Relaxed structures from a DFT study of Mo on In's site next to N on O's site in In2O3 (Ia-3)

They can include metastable forms, forms that only their symmetry keeps from distorting, and reference structures, such as a clean host or a free molecule. Many lattices were held, and may come from another functional. Learned potentials proposed many of the starting structures, and made any amorphous part.

A supercell with the defect (31 In, 1 Mo, 1 N and 47 O atoms, charge +1, net moment 1 μB), relaxed in r2SCAN:
80
Lattice="0 10.157 0 0 0 -10.157 -10.157 0 0" pbc="T T T"
In -5.088 0.014 -10.155
In -2.54 2.197 -10.152
In -5.079 5.085 -10.153
In -0.007 5.06 -10.141
In -2.551 7.275 -10.149
In -7.638 7.959 -10.144
O -6.515 1.339 -9.181
O -3.654 3.739 -9.191
O -8.739 6.41 -9.186
O -1.429 8.817 -9.196
O -0.951 1.421 -8.827
O -9.177 3.623 -8.832
O -4.114 6.505 -8.818
O -6.053 8.738 -8.848
O -3.739 0.971 -8.73
O -6.421 4.107 -8.74
O -1.342 6.046 -8.724
O -8.825 9.196 -8.732
In -5.081 2.543 -7.957
In -0.006 7.615 -7.958
In -7.283 0 -7.616
In -2.192 0 -7.623
In -7.956 5.076 -7.622
In -2.886 5.076 -7.618
In -0.007 2.547 -7.274
In -5.074 7.618 -7.287
O -8.824 0.963 -6.481
O -1.34 4.115 -6.503
O -6.411 6.042 -6.507
O -3.732 9.186 -6.506
O -6.055 1.422 -6.395
O -4.112 3.647 -6.419
O -9.173 6.527 -6.402
O -0.95 8.74 -6.404
O -6.5 8.812 -6.066
O -1.434 1.345 -6.043
O -8.738 3.751 -6.048
O -3.65 6.418 -6.048
In -0.017 0.024 -5.071
In -7.628 2.213 -5.087
In -2.544 2.888 -5.078
In -5.069 5.07 -5.084
In -0.005 5.097 -5.082
In -7.582 7.265 -5.077
In -2.536 7.956 -5.086
In -5.079 10.15 -5.086
O -3.69 1.341 -4.108
O -6.5 3.72 -4.103
O -1.424 6.426 -4.095
N -8.474 8.973 -3.926
O -9.155 1.397 -3.701
O -0.953 3.651 -3.746
O -3.729 4.108 -3.652
O -6.032 6.482 -3.74
O -4.109 8.738 -3.737
O -6.492 0.939 -3.584
O -8.817 6.104 -3.642
O -1.309 9.185 -3.647
In -5.074 2.556 -2.872
In -0.023 7.609 -2.839
Mo -7.936 10.079 -2.637
In -2.888 0.002 -2.538
In -7.277 5.083 -2.536
In -2.192 5.071 -2.532
In -10.155 2.533 -2.206
In -5.074 7.605 -2.207
O -6.526 9.253 -1.497
O -1.332 0.97 -1.428
O -8.814 4.081 -1.428
O -3.733 6.046 -1.424
O -9.179 8.772 -1.354
O -4.117 1.421 -1.341
O -6.044 3.671 -1.342
O -0.967 6.498 -1.316
O -8.611 1.232 -1.116
O -1.417 3.727 -0.971
O -6.5 6.458 -0.978
O -3.702 8.816 -0.973
In -10.153 0.002 -0.01
In -7.607 2.864 -0.024

A supercell with the defect (31 In, 1 Mo, 1 N and 47 O atoms, charge +1, net moment 1 μB), relaxed in HSE06:
80
Lattice="0 10.157 0 0 0 -10.157 -10.157 0 0" pbc="T T T"
In -5.089 0.015 -10.156
In -2.541 2.198 -10.151
In -5.08 5.086 -10.152
In -0.008 5.06 -10.139
In -2.553 7.275 -10.147
In -7.639 7.962 -10.147
O -6.511 1.343 -9.178
O -3.658 3.737 -9.186
O -8.744 6.415 -9.183
O -1.426 8.814 -9.193
O -0.955 1.417 -8.823
O -9.174 3.629 -8.827
O -4.111 6.502 -8.815
O -6.057 8.743 -8.847
O -3.738 0.976 -8.735
O -6.424 4.104 -8.745
O -1.344 6.05 -8.725
O -8.822 9.193 -8.739
In -5.082 2.543 -7.957
In -0.005 7.617 -7.958
In -7.284 0 -7.617
In -2.194 0 -7.625
In -7.956 5.076 -7.624
In -2.885 5.075 -7.618
In -0.008 2.548 -7.275
In -5.072 7.619 -7.288
O -8.823 0.968 -6.476
O -1.343 4.112 -6.496
O -6.412 6.043 -6.505
O -3.728 9.182 -6.502
O -6.06 1.415 -6.398
O -4.109 3.65 -6.421
O -9.169 6.524 -6.404
O -0.952 8.747 -6.406
O -3.653 6.42 -6.052
O -6.494 8.808 -6.071
O -1.434 1.35 -6.048
O -8.743 3.747 -6.05
In -0.023 0.032 -5.074
In -7.628 2.211 -5.085
In -2.545 2.888 -5.077
In -5.068 5.068 -5.085
In -0.005 5.096 -5.081
In -7.576 7.259 -5.08
In -2.534 7.954 -5.087
In -5.079 10.149 -5.086
O -3.694 1.343 -4.102
O -6.498 3.718 -4.1
O -1.421 6.426 -4.091
N -8.45 8.979 -3.92
O -9.156 1.387 -3.699
O -0.956 3.653 -3.74
O -3.728 4.103 -3.656
O -6.034 6.474 -3.736
O -4.101 8.741 -3.735
O -1.302 9.179 -3.651
O -6.495 0.942 -3.585
O -8.816 6.114 -3.644
In -5.077 2.556 -2.87
In -0.027 7.604 -2.833
Mo -7.936 10.073 -2.645
In -2.889 0.002 -2.538
In -7.278 5.085 -2.535
In -2.194 5.066 -2.53
In -10.151 2.531 -2.204
In -5.073 7.603 -2.209
O -6.532 9.253 -1.5
O -1.338 0.972 -1.424
O -8.812 4.083 -1.423
O -3.731 6.049 -1.419
O -9.179 8.778 -1.361
O -4.115 1.418 -1.343
O -6.048 3.679 -1.345
O -0.975 6.491 -1.318
O -8.623 1.241 -1.111
O -1.412 3.723 -0.972
O -6.496 6.462 -0.981
O -3.709 8.813 -0.977
In -10.153 0.004 -0.012
In -7.607 2.864 -0.025

A supercell with the defect (31 In, 1 Mo, 1 N and 47 O atoms, charge +1, net moment 1 μB), relaxed in PBEsol:
80
Lattice="0 10.157 0 0 0 -10.157 -10.157 0 0" pbc="T T T"
In -5.076 0.016 -10.143
In -2.537 2.202 -10.147
In -5.079 5.089 -10.15
In -0.01 5.055 -10.138
In -2.555 7.271 -10.149
In -7.639 7.949 -10.134
O -6.525 1.336 -9.187
O -3.657 3.741 -9.188
O -8.744 6.403 -9.18
O -1.435 8.813 -9.196
O -6.062 8.743 -8.855
O -0.951 1.413 -8.83
O -9.173 3.616 -8.835
O -4.114 6.507 -8.819
O -3.74 0.979 -8.724
O -6.42 4.106 -8.739
O -1.343 6.047 -8.727
O -8.832 9.19 -8.74
In -5.083 2.545 -7.957
In -0.012 7.61 -7.954
In -2.192 0 -7.62
In -7.955 5.078 -7.619
In -2.887 5.076 -7.618
In -7.292 10.156 -7.617
In -0.013 2.549 -7.276
In -5.079 7.614 -7.287
O -8.83 0.966 -6.477
O -1.342 4.112 -6.504
O -6.415 6.049 -6.501
O -3.735 9.178 -6.512
O -6.062 1.416 -6.389
O -4.112 3.645 -6.419
O -9.169 6.535 -6.397
O -0.953 8.743 -6.403
O -8.744 3.756 -6.053
O -3.654 6.415 -6.051
O -6.507 8.818 -6.063
O -1.433 1.345 -6.04
In -0.017 0.024 -5.068
In -7.63 2.219 -5.102
In -2.548 2.888 -5.082
In -5.073 5.066 -5.089
In -0.008 5.104 -5.089
In -7.587 7.276 -5.068
In -2.535 7.952 -5.09
In -5.068 10.147 -5.098
O -3.702 1.343 -4.102
O -6.495 3.696 -4.094
O -1.421 6.428 -4.092
N -8.491 9 -3.891
O -0.955 3.652 -3.755
O -9.117 1.396 -3.689
O -3.726 4.109 -3.656
O -6.04 6.471 -3.739
O -4.108 8.74 -3.743
O -8.818 6.112 -3.64
O -1.31 9.184 -3.647
O -6.494 0.899 -3.54
In -5.058 2.567 -2.861
In -0.021 7.612 -2.839
Mo -7.917 10.11 -2.61
In -2.89 0.002 -2.538
In -7.281 5.08 -2.537
In -2.189 5.075 -2.536
In -0.009 2.541 -2.218
In -5.062 7.592 -2.218
O -6.52 9.288 -1.543
O -1.323 0.973 -1.429
O -8.814 4.059 -1.425
O -3.731 6.046 -1.424
O -9.138 8.782 -1.367
O -4.11 1.419 -1.336
O -6.048 3.68 -1.339
O -0.964 6.502 -1.314
O -8.609 1.188 -1.165
O -1.417 3.728 -0.98
O -6.496 6.473 -0.987
O -3.714 8.814 -0.979
In -7.602 2.87 -0.019
In -0.013 10.139 -0.01

A supercell with the defect (31 In, 1 Mo, 1 N and 47 O atoms, charge +1, net moment 1 μB), relaxed in RPBE:
80
Lattice="0 10.157 0 0 0 -10.157 -10.157 0 0" pbc="T T T"
In -5.087 0.013 -10.152
In -5.08 5.086 -10.152
In -2.551 7.273 -10.151
In -2.54 2.195 -10.15
In -0.008 5.056 -10.14
In -7.639 7.957 -10.142
O -6.528 1.331 -9.185
O -3.646 3.744 -9.193
O -8.732 6.402 -9.187
O -1.438 8.824 -9.202
O -6.053 8.728 -8.853
O -0.946 1.428 -8.832
O -9.177 3.608 -8.837
O -4.116 6.515 -8.823
O -3.744 0.969 -8.719
O -6.416 4.107 -8.732
O -1.337 6.043 -8.716
O -8.832 9.197 -8.725
In -5.082 2.542 -7.96
In -0.009 7.614 -7.96
In -7.283 -0.001 -7.616
In -2.188 -0.001 -7.621
In -7.957 5.076 -7.621
In -2.888 5.075 -7.619
In -0.007 2.545 -7.269
In -5.075 7.618 -7.285
O -8.83 0.962 -6.49
O -1.335 4.117 -6.512
O -6.408 6.044 -6.514
O -3.739 9.189 -6.516
O -6.054 1.432 -6.389
O -4.114 3.636 -6.414
O -9.174 6.541 -6.397
O -0.948 8.73 -6.398
O -6.512 8.821 -6.062
O -1.439 1.336 -6.036
O -8.731 3.759 -6.045
O -3.642 6.412 -6.046
In -0.008 0.015 -5.066
In -7.629 2.213 -5.088
In -2.543 2.888 -5.078
In -5.071 5.07 -5.086
In -0.007 5.102 -5.085
In -7.589 7.272 -5.072
In -2.539 7.959 -5.086
In -5.079 10.152 -5.087
O -3.682 1.338 -4.107
O -6.508 3.723 -4.104
O -1.434 6.423 -4.097
N -8.48 8.98 -3.93
O -0.948 3.642 -3.755
O -9.143 1.401 -3.699
O -6.033 6.49 -3.744
O -4.114 8.731 -3.743
O -6.485 0.931 -3.565
O -3.733 4.112 -3.644
O -8.824 6.101 -3.632
O -1.309 9.187 -3.638
In -5.071 2.559 -2.872
In -0.021 7.614 -2.845
Mo -7.93 10.085 -2.63
In -2.89 0.002 -2.538
In -7.278 5.083 -2.537
In -2.188 5.072 -2.533
In 0 2.533 -2.209
In -5.074 7.604 -2.207
O -6.515 9.26 -1.515
O -1.323 0.968 -1.437
O -8.821 4.079 -1.436
O -3.737 6.044 -1.434
O -9.166 8.771 -1.358
O -4.119 1.429 -1.334
O -6.043 3.664 -1.336
O -0.961 6.509 -1.311
O -8.592 1.215 -1.127
O -1.426 3.73 -0.972
O -6.509 6.453 -0.977
O -3.695 8.82 -0.972
In -10.151 0.001 -0.011
In -7.607 2.864 -0.025
